{"formula": "hexagonal Ti6CuTe2", "sg": "P-62m", "xc": "vdW-DF2", "electronic DOS in a window of about ±0.4 eV centered on the Fermi energy [states/eV per atom]": 0.921}
{"formula": "tetragonal Hf6InAl", "sg": "P4/mmm", "case": "Cd-on-Al substitution, 1 in 4", "xc": "optB88-vdW", "electronic DOS in a window of about ±0.4 eV centered on the Fermi energy [states/eV per atom]": 0.831}
{"formula": "rhombohedral PtNi2Te3Se3", "sg": "R3", "xc": "rev-vdW-DF2", "electronic DOS in a window of about ±0.4 eV centered on the Fermi energy [states/eV per atom]": 0.481}
{"formula": "hexagonal YCu3Al2", "sg": "P6/mmm", "xc": "rMS-RPBEl", "electronic DOS in a window of about ±0.4 eV centered on the Fermi energy [states/eV per atom]": 0.429}
{"formula": "Hf2Ir2Co2InGa", "sg": "P-4m2", "xc": "r2SCAN+rVV10", "electronic DOS in a window of about ±0.4 eV centered on the Fermi energy [states/eV per atom]": 0.300, "spin polarisation of the electronic states near the Fermi level [%]": 71.27, "maximum local spin moment [Bohr magnetons]": 1.329}
{"formula": "ScHCl", "sg": "R-3m", "xc": "rVV10", "electronic DOS in a window of about ±0.4 eV centered on the Fermi energy [states/eV per atom]": 0.281}
{"formula": "trigonal Y2HfP3", "sg": "P-3m1", "case": "neutral vacant Y site, 24-atom cell", "xc": "r2SCAN", "electronic DOS in a window of about ±0.4 eV centered on the Fermi energy [states/eV per atom]": 0.191}
{"formula": "trigonal InAl5N5As", "sg": "P3m1", "case": "neutral vacant Al site (site 4 of 5), 36-atom cell", "xc": "TM", "electronic DOS in a window of about ±0.4 eV centered on the Fermi energy [states/eV per atom]": 0.081}
{"formula": "hexagonal Nb2NiAl3", "sg": "P63/mmc", "case": "neutral Al-on-Ni antisite, 36-atom cell", "xc": "r2SCAN", "remark": "doubtful: the average over energy may be far from the value at the Fermi level itself, and can even change the other way", "electronic DOS in a window of about ±0.4 eV centered on the Fermi energy [states/eV per atom]": 0.387}
{"formula": "tetragonal Ti5Rh", "sg": "P4/mmm", "case": "W-on-Ti substitution (next to 1 Rh and 12 Ti), 1 in 20", "xc": "PBEsol", "electronic DOS in a window of about ±0.4 eV centered on the Fermi energy [states/eV per atom]": 1.354}
{"formula": "orthorhombic La3GeSe2", "sg": "Immm", "case": "neutral La self-interstitial, 30-atom cell", "xc": "rev-vdW-DF2", "electronic DOS in a window of about ±0.4 eV centered on the Fermi energy [states/eV per atom]": 0.442}
{"formula": "Fe3Co2", "sg": "I4/mmm", "case": "neutral Fe vacancy (next to 4 Co and 4 Fe), 25-atom cell", "xc": "PBEsol", "electronic DOS in a window of about ±0.4 eV centered on the Fermi energy [states/eV per atom]": 0.705, "spin polarisation of the electronic states near the Fermi level [%]": -40.59, "M_tot per cell [Bohr magnetons]": 53.76, "maximum local spin moment [Bohr magnetons]": 2.723}
{"formula": "cubic Laves phase Mg2Th", "case": "neutral Th-on-Mg antisite, 24-atom cell", "xc": "r2SCAN", "electronic DOS in a window of about ±0.4 eV centered on the Fermi energy [states/eV per atom]": 0.939}
{"formula": "Mg4TeSeS10", "sg": "P-1", "xc": "r2SCAN", "electronic DOS in a window of about ±0.4 eV centered on the Fermi energy [states/eV per atom]": 0.229}
{"formula": "hexagonal LaRh3Ga2", "sg": "P6/mmm", "xc": "PBEsol", "electronic DOS in a window of about ±0.4 eV centered on the Fermi energy [states/eV per atom]": 0.511}
{"formula": "monoclinic Sc4GeTe4", "sg": "C2/m", "case": "Sb-on-Te substitution (4-fold site), 1 in 24", "xc": "PBEsol", "electronic DOS in a window of about ±0.4 eV centered on the Fermi energy [states/eV per atom]": 0.230}
{"formula": "monoclinic Ca2IrRhGa", "sg": "C2", "xc": "r2SCAN+D3(BJ)-ATM", "electronic DOS in a window of about ±0.4 eV centered on the Fermi energy [states/eV per atom]": 0.421}
{"formula": "BaSr2Fe2O6", "sg": "I4/mmm", "xc": "PBEsol", "remark": "not the ground state", "electronic DOS in a window of about ±0.4 eV centered on the Fermi energy [states/eV per atom]": 0.410, "spin polarisation of the electronic states near the Fermi level [%]": -64.54, "Voigt–Reuss–Hill shear modulus [GPa]": 59.59, "VRH Young's modulus [GPa]": 147.9, "elastic stiffness constant C11 [GPa]": 148.4, "elastic stiffness constant C12 [GPa]": 53.04}
{"formula": "monoclinic Ru3Rh2CoAl6", "sg": "C2/m", "xc": "r2SCAN+SOC", "remark": "doubtful: the average over energy may be far from the value at the Fermi level itself, and can even change the other way", "electronic DOS in a window of about ±0.4 eV centered on the Fermi energy [states/eV per atom]": 0.380}
{"formula": "rhombohedral TiW2Mo4Al", "sg": "R-3m", "case": "neutral W-on-Ti antisite, 32-atom cell", "xc": "r2SCAN+rVV10+SOC", "electronic DOS in a window of about ±0.4 eV centered on the Fermi energy [states/eV per atom]": 0.712}
{"formula": "tetragonal ZrTa5Ir2", "sg": "P-4m2", "xc": "BEEF-vdW", "electronic DOS in a window of about ±0.4 eV centered on the Fermi energy [states/eV per atom]": 0.580, "Zr3Ir–Ta3Ir mixing energy (Pm-3n endmembers as reference) [meV/atom]": 19.11}
{"formula": "trigonal BaAlP2O8", "sg": "P-3m1", "xc": "PBEsol", "electronic DOS in a window of about ±0.4 eV centered on the Fermi energy [states/eV per atom]": 0.499}
{"formula": "tetragonal CaNiSi3", "sg": "I4mm", "case": "neutral vacant Si site (5-fold site), 25-atom cell", "xc": "r2SCAN", "electronic DOS in a window of about ±0.4 eV centered on the Fermi energy [states/eV per atom]": 0.264}
{"formula": "trigonal Zr3IrRh2Zn3", "sg": "P31m", "case": "neutral vacant Rh site, 27-atom cell", "xc": "PBEsol", "electronic DOS in a window of about ±0.4 eV centered on the Fermi energy [states/eV per atom]": 0.741}
{"formula": "tetragonal MgSc3Pd12", "sg": "P4/mmm", "xc": "r2SCAN+D3(BJ)", "electronic DOS in a window of about ±0.4 eV centered on the Fermi energy [states/eV per atom]": 0.705}
{"formula": "Y5Rh2Pd", "sg": "Fmmm", "case": "neutral Pd-on-Rh antisite, 32-atom cell", "xc": "r2SCAN", "electronic DOS in a window of about ±0.4 eV centered on the Fermi energy [states/eV per atom]": 0.814}
{"formula": "cubic Fe11Si5", "sg": "Pm-3m", "xc": "AM05", "electronic DOS in a window of about ±0.4 eV centered on the Fermi energy [states/eV per atom]": 0.831, "spin polarisation of the electronic states near the Fermi level [%]": 30.06, "maximum local spin moment [Bohr magnetons]": 2.566}
{"formula": "Pt3Cu2Al3", "sg": "P4mm", "case": "neutral Al vacancy (next to 4 Al, 4 Cu and 4 Pt), 32-atom cell", "xc": "r2SCAN", "electronic DOS in a window of about ±0.4 eV centered on the Fermi energy [states/eV per atom]": 0.365}
{"formula": "Ge3Si6C", "sg": "Imm2", "case": "neutral Si-on-Ge antisite (site 1 of 3), 50-atom cell", "xc": "HSE06", "remark": "doubtful: the average over energy may be far from the value at the Fermi level itself, and can even change the other way", "electronic DOS in a window of about ±0.4 eV centered on the Fermi energy [states/eV per atom]": 0.024}
{"formula": "trigonal IrGe4", "sg": "P3121", "case": "Sn-on-Ge substitution (site 2 of 3), 1 in 24", "xc": "HSE06", "electronic DOS in a window of about ±0.4 eV centered on the Fermi energy [states/eV per atom]": 0.170}
{"formula": "tetragonal Mg12AuIn3", "sg": "P4/mmm", "xc": "WC", "electronic DOS in a window of about ±0.4 eV centered on the Fermi energy [states/eV per atom]": 0.423}
{"formula": "Cr3Si-type Nb3Al", "xc": "r2SCAN+SOC", "electronic DOS in a window of about ±0.4 eV centered on the Fermi energy [states/eV per atom]": 1.188}